BaGdO2(11-20) (R-3m), slab thickness = 5.3 Å; GGA-PBEsol; specific surface energy: 1.2 J/m²
BaCaAg2SeTeF2 (Imm2); GAM (remark: doubtful: it includes the strain energy of another functional's geometry); formation enthalpy: -1.8 eV atom⁻¹
CuGaO3SSr2(100) (P4/nmm), slab thickness = 9.6 Å; MACE-MPA-0+D3(BJ) (machine-learned potential); specific surface energy: 1.1 J/m²
Co2GeSn (P21/c); GGA-PBEsol; volume: 14 Å³/atom
Co5Al2Ga4 (Imm2); r²SCAN; average distance from Al to its 12 nearest neighbors: 2.600 angstrom
rock-salt InP (Fm-3m), Pt substituting for In, 1 in 16; HSE; DOS near EF (about ±0.4 eV): 0.345 states/eV per atom
FeRu3Sc4 (I4/mmm); GGA-PBEsol; speed of sound (shear waves, polycrystal): 2.705 km s⁻¹; Debye characteristic temperature from elastic data: 360.4 K
ClINbSe2 (P-1), neutral Cl vacancy, periodic cell with 30 atoms; rVV10; calculated ε(lowest unoccupied) − ε(highest occupied): 0.227 eV
Al9Mo2Ni (P1), neutral Al vacancy (site 5 of 5), pure-element reservoirs, 36-atom supercell; GGA-PBEsol; ΔEf: 2.2 eV
Al2Co5Pt (Amm2); GGA-PBEsol; a-axis length: 4.096 angstrom; unit-cell parameter b: 5.076 angstrom; c lattice constant: 8.971 angstrom; mass per unit volume: 9.681 g/cm^3; ⟨dNN⟩: 2.461 angstrom; average distance from Pt to its 12 nearest neighbors: 2.565 angstrom
CaP2Ru2 (I4/mmm), Sr replacing Ca, sublattice concentration 1/5; GGA-PBEsol; DOS near EF (about ±0.4 eV): 0.310 states/eV per atom
CuHfPd2(100) (Pmmn), slab thickness = 6.8 Å; r²SCAN+SOC (remark: doubtful: it includes the strain energy of another functional's geometry); specific surface energy: 1.7 J/m²